Simulation summary

binary-encounter-Bethe (BEB) theory on Hartree-Fock orbitals with an ωB97M-V threshold gives gaseous Zr(NMe2) (name: (dimethylamido)zirconium) (remark: not checked against measurements; Hartree-Fock's electronic state may differ from DFT's; a ground state's spin is unsure) a peak total electron-impact ionization cross section of 13.9 Å² and an electron energy at the peak of the ionization cross section of 62 eV.

binary-encounter-Bethe (BEB) theory on Hartree-Fock orbitals with an ωB97M-V threshold predicts that gaseous SiH3(CF3) (name: (trifluoromethyl)silane) (remark: not checked against measurements) has a peak total electron-impact ionization cross section of 7.89 Å² and an electron energy at the peak of the ionization cross section of 96 eV.

binary-encounter-Bethe (BEB) theory on Hartree-Fock orbitals with an ωB97M-V threshold gives gaseous WH6 (name: tungsten hexahydride) (remark: not checked against measurements; Hartree-Fock's electronic state may differ from DFT's) a peak total electron-impact ionization cross section of 8.26 Å² and an electron energy at the peak of the ionization cross section of 64 eV.

binary-encounter-Bethe (BEB) theory on Hartree-Fock orbitals with an ωB97M-V threshold gives gaseous CHF2CF2CH2F (name: 1,1,2,2,3-pentafluoropropane) (remark: its ionization threshold is unsure) a peak total electron-impact ionization cross section of 9.85 Å².

binary-encounter-Bethe (BEB) theory on Hartree-Fock orbitals with an ωB97M-V threshold predicts that gaseous Cu(acac)(CNMe) (name: (acetylacetonato)(methyl isocyanide)copper) (remark: not checked against measurements; its ionization threshold is unsure; Hartree-Fock's electronic state may differ from DFT's) has a peak total electron-impact ionization cross section of 22.5 Å² and an electron energy at the peak of the ionization cross section of 90 eV.

binary-encounter-Bethe (BEB) theory on Hartree-Fock orbitals with an ωB97M-V threshold predicts that gaseous MoFCl5 (name: pentachlorofluoromolybdenum) (remark: not checked against measurements; Hartree-Fock's electronic state may differ from DFT's) has a peak total electron-impact ionization cross section of 18.7 Å² and an electron energy at the peak of the ionization cross section of 78 eV.

binary-encounter-Bethe (BEB) theory on Hartree-Fock orbitals with an ωB97M-V threshold gives gaseous SnH2(NMe3) (name: dihydrido(trimethylamine)tin) (remark: not checked against measurements) a peak total electron-impact ionization cross section of 15.7 Å² and an electron energy at the peak of the ionization cross section of 65 eV.

binary-encounter-Bethe (BEB) theory on Hartree-Fock orbitals with an ωB97M-V threshold predicts that gaseous OsOCl4 (name: tetrachlorooxoosmium) (remark: not checked against measurements; its ionization threshold is unsure; Hartree-Fock's electronic state may differ from DFT's) has a peak total electron-impact ionization cross section of 16.8 Å² and an electron energy at the peak of the ionization cross section of 78 eV.